Computed values

Within r²SCAN+rVV10, a Si atom (bonded to 2 H and 2 N, and to 2 Ru of the surface) of intact adsorbed SiH2(NHtBu)2 on Ru(0001) with 1 ML of H in fcc sites (coverage 0.63 per nm²) (remark: at best metastable, as a reacted form is lower) is found to have a shortest Si-H bond distance of 1.71 Å, a maximum Si–H bond length of 1.72 Å, a length of the Si–N bond of 1.72 Å, a Si–Ru bond length to the surface of 2.45 Å and a vertical distance above the highest heavy atom of the adsorbate-free surface of 2.3 Å.

A Si atom (bonded to 3 H and Si) of intact adsorbed Si2H6 on clean, distorted cubic TaN(100) surface (coverage 0.65 per nm²) was studied in r²SCAN+rVV10 (remark: the thin slab distorts; the surface is metastable, as it has a lower form; at best metastable, as a reacted form is lower), where its shortest Si-H bond distance equals 1.48 Å, its maximum Si–H bond length equals 1.50 Å, its interatomic distance between bonded Si atoms equals 2.35 Å and its vertical distance above the highest heavy atom of the adsorbate-free surface equals 2.8 Å.

A Si atom (in SiH2; bonded to 2 H, and to 3 Ta of the surface) of the adsorbed product of the step SiH2Cl* → SiH2* + Cl* (earlier: SiH2Cl2 dissociates at its bond to Cl) on bare Ta(110) (coverage 0.81 per nm²) was studied in r²SCAN+rVV10 (remark: the product may have lower forms), where its shortest Si-H bond distance equals 1.49 Å, its maximum Si–H bond length equals 1.65 Å, its closest Si–Ta contact distance to the surface equals 2.55 Å, its longest Si–Ta bond length to the surface equals 2.69 Å and its vertical distance above the highest heavy atom of the adsorbate-free surface equals 1.9 Å.